Calculated properties

Crystal, Functional, Remark, E_b of the adatom relative to the free atom (negative = bound) [eV]
isolated Mo atom on Cu(111) precovered with 1/4 monolayer of S, r²SCAN+rVV10, this method missed its lab check on metal adatoms; the added element's arrangement is assumed, -5.019